Calculated properties

When chalcopyrite Ga₀.₅Al₀.₅As is calculated with r²SCAN+rVV10, the calculated density is 4.52 g/cm3, the energy above the lowest-energy combination of other phases is 4 meV atom⁻¹ and the cohesive energy is 3.74 eV per atom.
When orthorhombic NdNiAl₄ in Cmcm is calculated with r2SCAN, the calculated density is 4.85 g/cm3, the energy above the lowest-energy combination of other phases is 5 meV atom⁻¹ and the density of states at the Fermi level is 0.33 per eV per atom.